DFT results

Task: estimate the r2SCAN result for Zr4RhZn3 (P4/mmm).
Answer: elastic constant C$_{11}$ 163 GPa, elastic constant C$_{12}$ 115 GPa, elastic constant C$_{13}$ 106 GPa, elastic constant C$_{33}$ 157 GPa, elastic constant C$_{44}$ 43.6 GPa and elastic constant C$_{66}$ 66.5 GPa

Task: estimate the r2SCAN+rVV10 result for triclinic C$_{16}$H$_{18}$ClNO (#2).
Answer: d$_{NN}$(H–N) 1.03 Å, d$_{NN}$(C–H) 1.08 Å, d$_{NN}$(C–O) 1.23 Å, nearest-neighbour spacing d(C–C) 1.34 Å and d$_{NN}$(C–Cl) 1.76 Å